Ga₂In [#194]; r2SCAN; number of 5s electrons per indium atom in filled states: 1.3; In 5s-band center vs. EF (occupied states): -4.07 eV; number of 5p electrons per indium atom in filled states: 1.5; In 5p-band center vs. EF (occupied states): -4.14 eV; number of 4s electrons per gallium atom in filled states: 1.2; Ga 4s-band center vs. EF (occupied states): -5.35 eV
MnNa₄Ge₂Se₆ [#5]; r2SCAN; number of 3d electrons per manganese atom in filled states: 5.3; occupied Mn 3d band center relative to the valence band maximum: -2.62 eV; number of 4s electrons per germanium atom in filled states: 1.3; occupied Ge 4s band center relative to the valence band maximum: -9.29 eV; number of 4p electrons per germanium atom in filled states: 2.4; number of 4p electrons per selenium atom in filled states: 4.9
Y4Mg3Ag10 [Cmce]; r2SCAN; number of 4d electrons per yttrium atom in filled states: 2.3; Y 4d-band center vs. EF (occupied states): -2.12 eV; number of 4d electrons per silver atom in filled states: 9.8; Ag 4d-band center vs. EF (occupied states): -5.23 eV
AlCuPdNi [#216]; r2SCAN; number of 3p electrons per aluminum atom in filled states: 2.4; Al 3p-band center vs. EF (occupied states): -4.02 eV
klebelsbergite (Sb₄O₁₀SH₂); r2SCAN; number of 5s electrons per antimony atom in filled states: 1.6; occupied Sb 5s band center relative to the valence band maximum: -5.89 eV; number of 5p electrons per antimony atom in filled states: 1.5; occupied Sb 5p band center relative to the valence band maximum: -3.49 eV; number of 2p electrons per oxygen atom in filled states: 5.0; occupied O 2p band center relative to the valence band maximum: -3.39 eV
Pt₁₅Mn₄Ta [#123]; r2SCAN; number of 5d electrons per tantalum atom in filled states: 3.8; Ta 5d-band center vs. EF (occupied states): -4.15 eV; number of 3d electrons per manganese atom in filled states: 5.5; Mn 3d-band center vs. EF (occupied states): -2.88 eV; number of 5d electrons per platinum atom in filled states: 9.0; Pt 5d-band center vs. EF (occupied states): -3.56 eV
AuCu₂Pt₈ [#12]; r2SCAN; number of 5d electrons per platinum atom in filled states: 9.0; Pt 5d-band center vs. EF (occupied states): -3.21 eV; number of 3d electrons per copper atom in filled states: 9.7; Cu 3d-band center vs. EF (occupied states): -2.25 eV; number of 5d electrons per gold atom in filled states: 9.6; Au 5d-band center vs. EF (occupied states): -4.52 eV
SnMnCdCl₆ [#163]; r²SCAN+U+rVV10; number of 4d electrons per cadmium atom in filled states: 10; occupied Cd 4d band center relative to the valence band maximum: -7.73 eV; number of 3d electrons per manganese atom in filled states: 5.2; occupied Mn 3d band center relative to the valence band maximum: -3.22 eV; number of 5s electrons per tin atom in filled states: 2.0; occupied Sn 5s band center relative to the valence band maximum: -4.61 eV
Al₃PdLa₂ [#166]; r2SCAN; number of 3p electrons per aluminum atom in filled states: 2.1; Al 3p-band center vs. EF (occupied states): -2.64 eV
Ge₂SeS [#160]; r²SCAN+rVV10; number of 4s electrons per germanium atom in filled states: 1.8; occupied Ge 4s band center relative to the valence band maximum: -7.41 eV; number of 4p electrons per germanium atom in filled states: 2.0; number of 4p electrons per selenium atom in filled states: 4.2; occupied Se 4p band center relative to the valence band maximum: -3.88 eV; number of 3p electrons per sulfur atom in filled states: 4.4
MnFeRhGa [P-4m2]; r2SCAN; number of 4s electrons per gallium atom in filled states: 1.3; Ga 4s-band center vs. EF (occupied states): -7.64 eV; number of 4p electrons per gallium atom in filled states: 2.6; Ga 4p-band center vs. EF (occupied states): -3.94 eV
Ti2Pd2AlSb [I-42d]; r2SCAN; number of 3d electrons per titanium atom in filled states: 2.8; occupied Ti 3d band center relative to the valence band maximum: -1.53 eV; number of 4d electrons per palladium atom in filled states: 9.2; occupied Pd 4d band center relative to the valence band maximum: -4.09 eV; number of 3p electrons per aluminum atom in filled states: 2.5; occupied Al 3p band center relative to the valence band maximum: -1.95 eV